{"compound": "intermetallic Y2Ga3Al3", "space_group": "Pmmm, #47", "system": "neutral Al_Y center, 32-atom cell, from the pure elements", "method": "HSE06", "remark": "doubtful: it includes the strain energy of another functional's geometry", "E_form [eV]": 3.0}